crystal  space group  functional  position of the strongest infrared absorption band [cm⁻¹]  intensity of the strongest IR band [km/mol]  total infrared intensity [km/mol]  highest infrared-active longitudinal optical mode frequency [cm⁻¹]
rubidium gadolinium oxide RbGdO$_2$  R-3m  r2SCAN and HSE06  216  2031  2626  501
strontium carbide-I  -  r²SCAN  196  576  817  346
cesium palladium sulfide Cs$_2$Pd$_3$S$_4$  Fmmm  r2SCAN+rVV10 and r2SCAN  297  187  628  315
BaSiAs2  I-42d  r2SCAN+rVV10 and r2SCAN  387  463  1336  408
AgMgInSe3  Cm  r2SCAN+rVV10 and r2SCAN  301  239  1146  323
Bi$_2$Hg$_3$S$_2$Cl$_8$  C2/m  r2SCAN+rVV10 and r2SCAN  156  658  3366  355
copper nickel rhodium fluoride CuNiRhF$_6$  P4$_2$nm  PBEsol+U  473  787  2055  549
Mo2Si4O7(PO4)4  P-1  r2SCAN+U and HSE06  1011  5388  32384  1289
MnSn(PO$_4$)$_2$  P2$_1$/m  r2SCAN+U and HSE06  882  1737  8413  1285
LaPtSbO$_6$  P312  r²SCAN  497  2187  6159  685
GaAlN2  P3m1  r²SCAN  647  1389  3900  835
ZnCrSF$_5$  P1  r2SCAN+U and HSE06  539  498  2223  650